DFT results

- Cu1 Ru1 Ti2 (#123): DFT-r2SCAN average interband ε₂ between 800 and 2500 nm 29
- Zr3Pd4Cu2 (C2/m): DFT-r2SCAN average interband ε₂ between 800 and 2500 nm 24
- La1 Rh6 Sn4 (#187): DFT-r2SCAN average interband ε₂ between 800 and 2500 nm 35
- Ni4 S1 (#114): DFT-r2SCAN average interband ε₂ between 800 and 2500 nm 40
- Mg2Rh2B (Cmmm): DFT-r2SCAN average interband ε₂ between 800 and 2500 nm 22
- Cu1 Ga3 Rh4 (#166): DFT-r2SCAN average interband ε₂ between 800 and 2500 nm 21
- Pd8PtSb2 (Immm): DFT-r2SCAN average interband ε₂ between 800 and 2500 nm 44
- Ta₃AlC₂ MAX phase: DFT-r2SCAN average interband ε₂ between 800 and 2500 nm 29
- Rh1 Zn3 (#139): DFT-r2SCAN average interband ε₂ between 800 and 2500 nm 27
- Ru1 Si1 Sm1 (#129): DFT-r2SCAN average interband ε₂ between 800 and 2500 nm 24
- Al4 Ga1 Ir1 Sc1 (#123): DFT-r2SCAN average interband ε₂ between 800 and 2500 nm 23
- As1 V5 (#65): DFT-r2SCAN average interband ε₂ between 800 and 2500 nm 51